hexagonal PdYAs(112̄0) surface [P6₃mc, no. 186], 6.4 Å film by DFT-r2SCAN → surface energy 1.3 J/m²
triclinic W₂NCl₈ [P1̄, no. 2], O-on-N substitution, 1 in 4 by rVV10 → density of states within about 0.4 eV of the Fermi level 0.655 states/eV per atom